Computed values

TlAsS3 (space group Immm) by r2SCAN+rVV10 => energy of formation -0.19 eV per atom
KTl2O2F3 (space group No. 63) by PBE => energy of formation -1.51 eV per atom
Cs4NaGdO4 (space group I222) by r2SCAN => energy of formation -1.81 eV per atom
AcRhZn (space group No. 62) by r2SCAN => energy of formation -0.62 eV per atom
LiThPbSb (space group No. 129) by r2SCAN+rVV10 => energy of formation -0.73 eV per atom
LaNiF7 (space group No. 4) by r2SCAN+U => energy of formation -2.85 eV per atom
K2Na2Ca3H10 (space group No. 139) by r2SCAN => energy of formation -0.43 eV per atom
antifluorite potassium chloroplatinate by vdW-DF-cx => energy of formation -1.39 eV per atom [lab value: formation enthalpy = -299.6 kcal/mol]
K2PtF4 (space group C2/m) by r2SCAN+rVV10 => energy of formation -2.33 eV per atom
Pd8AuBi (space group P4/m) by r2SCAN+rVV10 => energy of formation -0.15 eV per atom
LuBiCl6 (space group No. 148) by r2SCAN+rVV10 => energy of formation -1.90 eV per atom
Sr2PbHf2O7 (space group No. 139) by r2SCAN => energy of formation -3.16 eV per atom
KBi2Te4 (space group No. 166) by r2SCAN => energy of formation -0.42 eV per atom
YNiAl (space group P-62m) by r2SCAN => energy of formation -0.59 eV per atom
Ti5Sn3C3 (space group No. 160) by r2SCAN => energy of formation -0.72 eV per atom
Na2MgCl4 (space group No. 55) by r2SCAN => energy of formation -2.12 eV per atom